Calculated properties

r²SCAN-L predicts that monoclinic La1 O4 Y1 in Cm, No. 8 (element: O) has a mean ¹⁷O shielding slope Δ⟨σ⟩/(ΔV/V) of -1.07 ppm per % and a maximum span of the ¹⁷O chemical shielding tensor of 266 ppm.